Formula	Symmetry	Case	Method	Calculated bandgap [eV]	measured
monoclinic Ti₄BN₂	C2/m	-	DFT-r2SCAN	0.00	-
tetragonal ZnAl₂SiN₄	I-42m	-	DFT-HSE06	4.54	-
monoclinic lanthanum pentaphosphide (LaP₅)	P2₁/m	-	DFT-HSE06	0.44	-
triclinic RbLiSe₂O₇	P-1	-	DD-r2SCANH with spin-orbit coupling	7.97	-
tetragonal K₃Mg₂Cl₇	I4/mmm	-	evGW0	8.60	-
cubic GeAs₄Se₈	F-43m	-	DFT-HSE06	0.89	-
LiCuIn2Te4	I-4	-	DFT-HSE06	1.58	-
γ′-gallium monoselenide	-	start: r²SCAN	GW (G0W0@r2SCAN)	2.09	GaSe (layered): band gap = 2.05 eV (300 K, direct)
monoclinic GaV₃O₉	P2₁/m	-	DFT-HSE06	1.70	-
hexagonal Ti₂Si	P-62m	-	DFT-HSE06	0.00	-
rhombohedral Sc₆IrO₁₂	R-3	-	DFT-HSE06	2.11	-
orthorhombic Cd₃SeS₂	Cmc2₁	-	DFT-HSE06	1.96	-
cubic zirconium(IV) oxide	Fm-3m	-	DFT-r2SCAN	3.89	band gap = 5.8 eV (cubic fluorite, indirect)
monoclinic C₆Te₂F₁₂	P2₁/c	-	DD-r2SCANH with spin-orbit coupling	4.89	-
tetragonal Mg₃MnTe₄	P-4m2	-	DFT-HSE06	3.34	-
monoclinic PbCd₂₄Be₇O₃₂	Cm	-	evGW0	1.33	-
MnFe8Ga7Te8O48	C2	-	DFT-HSE06	2.12	-
rhombohedral Bi₂SeS₂	R-3m	-	HSE06+D3	1.23	-
CuMg2InSe4	I-42m	-	DFT-HSE06	1.87	-
Y2ZnS4	Pnma	-	DFT-HSE06	3.38	-
triclinic Ag₁₆Cu₈AuO₄(PO₄)₇	P1	-	DFT-HSE06	0.51	-
monoclinic BaBiO3	C2/m	-	DFT-HSE06	0.68	-
chalcopyrite MgSnAs2	I-42d	-	DD-r2SCANH with spin-orbit coupling	1.40	-
In4Sb3As	P-43m	-	QSGW	0.29	-